## NiPt3Al6 [P-3m1, trigonal], (02-21) surface
RPBE results
RPBE adsorption energy of C: 3.09 eV
RPBE adsorption energy of O: -0.53 eV
DFT-RPBE ΔΔE_ads(C − O): 3.62 eV

## Na2Li9Ti19WB48 [P6/mmm, hexagonal]
r2SCAN results
theoretical density: 3.57 g/cm^3
E_hull (compound itself excluded from the hull): 7 meV atom⁻¹
energy of cohesion: 6.06 eV/atom
density of states at the Fermi level: 0.12 per eV per atom

## Be3P2 [P-4m2, tetragonal], (1 0 1) surface
r2SCAN results
surface energy per unit area: 0.81 J/m^2

## InAl4As5 [P21, monoclinic], start: r²SCAN
G0W0@r²SCAN results
minimum direct gap from r²SCAN-based G₀W₀: 2.58 eV
Eg,dir − Eg (G0W0 on r2SCAN): 0.06 eV

## Sn5As6 [P-3m1, trigonal], ISPIN = 1
r2SCAN results
enthalpy of formation: 0.03 eV/atom

## Cu5AuGe5BO18 [P1, triclinic]
r²SCAN+U results
theoretical energy band gap: 1.67 eV

## Ag2GeS3 [Cmc21, orthorhombic]
r2SCAN results
enthalpy of formation: -0.30 eV/atom
measured: formation enthalpy -198 kJ/mol (298 K, EMF)

## Cu2NiSi [I-4m2, tetragonal], (1 1 4) surface, ISPIN = 1
r2SCAN results
work function: 4.84 eV

## NiCoTe4 [P2/m, monoclinic], (1 0 0) surface, slab: large
r2SCAN results
Ead of F using r²SCAN: 0.35 eV

## Bi2Te3 [P-31c, trigonal]
r²SCAN+D4 results
enthalpy of formation: -0.26 eV/atom
measured: Bi2Te3 (R-3m): formation enthalpy -77.4 kJ/mol, or -0.16 eV/atom (298 K)

## CaLu2Rh2GeSi2 [Cmc21, orthorhombic]
r2SCAN results
shear modulus G: 65 GPa
Young modulus: 161 GPa

## AgSbSiO5 [Pnna, orthorhombic]
r2SCAN results
enthalpy of formation: -1.82 eV/atom

## Ca17PbO18 [P4/mmm, tetragonal]
HSE06 results
enthalpy of formation: -2.87 eV/atom

## In15CmTe8Se16 [Cm, monoclinic]
r²SCAN+rVV10 results
atomic volume: 34.2 Å3/atom

## RbScO2 [P63/mmc, hexagonal], (0001) surface
DD-RSH-CAM, as a correction to r²SCAN results
ionisation energy (DD-RSH-CAM): 2.54 eV
EA (DD-RSH-CAM): -4.08 eV

## Co3Al3Si [R-3m, rhombohedral], (01-12) surface
r2SCAN results
work function: 4.51 eV

## CoSbS [Pbca], (001) surface, no spin
r2SCAN results
surface energy per unit area: 0.79 J/m^2

## CdAs2 [I4122]
HSE06 results
magnetization M: 0.00 μB/atom

## Mn6Ti8O25 [Pm-3m, cubic], (2 1 0) surface
r²SCAN+rVV10 results
remark: may be polar
surface energy per unit area: 1.19 J/m^2

## Ba2OsO6 [C2/m, monoclinic]
r2SCAN results
enthalpy of formation: -2.08 eV/atom

## CsRbWMo2Tc3Sb3Se3 [P21/m, monoclinic]
HSEsol results
enthalpy of formation: -0.48 eV/atom

## KB5C [P4mm, tetragonal], (1 0 0) surface
r2SCAN results
work function: 3.00 eV

## TlIn7P8 [P3m1], (10-10) surface
the study of adsorption in HSE06 (starting from r²SCAN+rVV10's structures) results
remark: on one of two sides that nearly tie
HSE06 adsorption energy of S: 0.20 eV
HSE06 adsorption energy difference ΔE_O* − ΔE_S*: 0.83 eV

## TlReO4 [Pbcn, orthorhombic], (0 1 0) surface
r²SCAN+rVV10 results
surface energy per unit area: 0.19 J/m^2

## pyrochlore La2Hf2O7 [Fd-3m, cubic]
a fit to the RPA's screening (on r²SCAN's bands) results
range-separation parameter μ: 1.42 Å⁻¹

## Li12OsMo5O24 [P1]
HSE06 results
remark: the magnetic order is undecided
largest atomic magnetic moment: 0.72 μ_B
μ0M: 0.04 T

## Y2Bi4O8Te [Cmmm, orthorhombic]
HSE06 with spin-orbit coupling results
HSE06 band gap reduction due to spin-orbit coupling: 0.10 eV

## Ti2Sb2O [I4/mmm]
r2SCAN results
enthalpy of formation: -1.20 eV/atom

## NiRh2O4 [Imma, orthorhombic]
r²SCAN+U results
atomic volume: 11.0 Å3/atom

## ZnAlAsS [Pmn21], Cu on Zn's site
the study of a defect (r²SCAN, against HSE06's band edges, with one trapped carrier's self-interaction removed) results
defect formation energy at mid-gap under the most favorable growth conditions: 0.09 eV

## In5Te [Cm, monoclinic], (3 1 -3) surface
r2SCAN results
surface energy per unit area: 0.30 J/m^2

## Mn15FeV4N20 [P4/m, tetragonal], v_{N}^×, nitrogen chemical potential at its upper limit
r2SCAN results
E_form: 0.72 eV